First-principles data

Compound, Symmetry, System, Method, Remark, Result
hexagonal tantalum(III) nitride, "P6̄m2, No. 187", "interstitial O (Oᵢ) diffusion, along the [001] axis of most rapid transport, exposed to H₂O and H₂ at 1 bar each, treated as a dilute solid solution with no compound precipitation", RPBE + harmonic transition-state theory on rescaled r2SCAN geometries and vibrations, not checked against measurements; a lower path may have been missed, "log10 P (permeability in atoms/m/s, T = 100 °C) -67.9; log10 P (permeability in atoms/m/s, T = 400 °C) -28.6; log10 P (permeability in atoms/m/s, T = 800 °C) -10.3"
cubic nickel monoaluminide, "Pm3̄m, No. 221", "interstitial F (Fᵢ) diffusion, p(F₂) = 1 bar, dilute-solution approximation, compound formation neglected", RPBE + harmonic transition-state theory on rescaled r2SCAN geometries and vibrations, not checked against measurements, "log10 P (permeability in atoms/m/s, T = 100 °C) 8.7; log10 P (permeability in atoms/m/s, T = 400 °C) 13.0; log10 P (permeability in atoms/m/s, T = 800 °C) 15.0"
Ti5Si3, P63/mcm, "O migration by the interstitial mechanism, in the fastest direction, along [001], under 1 bar of O2, as if the solution stayed dilute and no compound formed", RPBE + harmonic transition-state theory on rescaled r2SCAN geometries and vibrations, "not checked against measurements; beyond the dilute limit, so only a formal value", "log10 P (permeability in atoms/m/s, T = 100 °C) 51.9; log10 P (permeability in atoms/m/s, T = 400 °C) 36.4; log10 P (permeability in atoms/m/s, T = 800 °C) 29.2"
trigonal divanadium nitride, "P3̄1m, No. 162", "interstitial H (Hᵢ) diffusion, without tunneling correction, along the fastest diffusion direction, parallel to the (001) plane, p(H₂) = 1 bar, dilute-solution approximation, compound formation ignored", r2SCAN + harmonic transition-state theory, not checked against measurements; reaching this path from the most stable site may cost more, "log10 P (permeability in atoms/m/s, T = 100 °C) 9.9; log10 P (permeability in atoms/m/s, T = 400 °C) 13.8; log10 P (permeability in atoms/m/s, T = 800 °C) 15.7"
cubic cobalt metal, "Fm3̄m, No. 225", "interstitial H (Hᵢ) diffusion, FM, no tunneling correction, at 1 bar H₂, dilute limit, compound formation neglected", PBEsol + harmonic transition-state theory on rescaled RPBE geometries and vibrations, the same calculation in RPBE missed its lab check on activation energies, "log10 P (permeability in atoms/m/s, T = 400 °C) 15.9; log10 P (permeability in atoms/m/s, T = 800 °C) 17.3"
Pd, Fm-3m, "N migration by the interstitial mechanism, under 1 bar of N2, as if the solution stayed dilute and no compound formed", RPBE + harmonic transition-state theory on rescaled r2SCAN geometries and vibrations, "the same calculation in r2SCAN missed its lab check on diffusivities; run without spin, though r2SCAN would give the crystal moments", "log10 P (permeability in atoms/m/s, T = 100 °C) -16.2; log10 P (permeability in atoms/m/s, T = 400 °C) -0.9; log10 P (permeability in atoms/m/s, T = 800 °C) 6.3"
cubic aluminium, "Fm3̄m, No. 225", "interstitial O (Oᵢ) diffusion, p(O₂) = 1 bar, dilute-solution approximation, compound formation neglected", RPBE + harmonic transition-state theory on rescaled r2SCAN geometries and vibrations, "the same calculation in r2SCAN missed its lab check on diffusivities; beyond the dilute limit, so only a formal value", "log10 P (permeability in atoms/m/s, T = 100 °C) 43.8; log10 P (permeability in atoms/m/s, T = 400 °C) 32.5; log10 P (permeability in atoms/m/s, T = 800 °C) 27.3"
cubic OsAl, "Pm3̄m, No. 221", "interstitial Cl (Clᵢ) diffusion, p(HCl) = p(H₂) = 1 bar, assuming a dilute solution and no compound formation", r2SCAN+rVV10 + harmonic transition-state theory on rescaled r2SCAN geometries and vibrations, "not checked against measurements; the small cell strains the saddle, raising its energy; the barrier differs much at the rougher settings that chose the path", "log10 P (permeability in atoms/m/s, T = 100 °C) -89.1; log10 P (permeability in atoms/m/s, T = 400 °C) -41.7; log10 P (permeability in atoms/m/s, T = 800 °C) -19.7"
cubic titanium(III) nitride, "Fm3̄m, No. 225", "interstitial I (Iᵢ) diffusion, at rest I takes a site of N and pushes that atom out, under 1 bar of I2, as if the solution stayed dilute and no compound formed", RPBE + harmonic transition-state theory on rescaled r2SCAN geometries and vibrations, "not checked against measurements; the small cell strains the interstitial, raising its energy; the small cell strains the saddle, raising its energy; a lower path may have been missed", "log10 P (permeability in atoms/m/s, T = 100 °C) -222.0; log10 P (permeability in atoms/m/s, T = 400 °C) -115.3; log10 P (permeability in atoms/m/s, T = 800 °C) -65.7"
cubic cobalt monoaluminide, "Pm3̄m, No. 221", "interstitial F (Fᵢ) diffusion, p(HF) = p(H₂) = 1 bar, assuming a dilute solution and no compound formation", PBEsol + harmonic transition-state theory on rescaled r2SCAN geometries and vibrations, "not checked against measurements; run without spin, though r2SCAN would give the crystal moments", "log10 P (permeability in atoms/m/s, T = 100 °C) -39.9; log10 P (permeability in atoms/m/s, T = 400 °C) -14.1; log10 P (permeability in atoms/m/s, T = 800 °C) -2.0"
cubic IrAl, "Pm3̄m, No. 221", "interstitial N (Nᵢ) diffusion, p(NH₃) = p(H₂) = 1 bar, assuming a dilute solution and no compound formation", RPBE + harmonic transition-state theory on rescaled r2SCAN geometries and vibrations, "not checked against measurements; the real crystal is probably full of vacancies, unlike this ideal one", "log10 P (permeability in atoms/m/s, T = 100 °C) -34.7; log10 P (permeability in atoms/m/s, T = 400 °C) -8.5; log10 P (permeability in atoms/m/s, T = 800 °C) 3.9"
orthorhombic rhodium monosilicide, "Pnma, No. 62", "interstitial O (Oᵢ) diffusion, along the [010] axis of most rapid transport, exposed to H₂O and H₂ at 1 bar each, treated as a dilute solid solution with no compound precipitation", r2SCAN+rVV10 + harmonic transition-state theory on rescaled r2SCAN geometries and vibrations, "not checked against measurements; rough, as the barrier is comparable to kT", "log10 P (permeability in atoms/m/s, T = 100 °C) -15.3; log10 P (permeability in atoms/m/s, T = 400 °C) 0.4; log10 P (permeability in atoms/m/s, T = 800 °C) 7.9"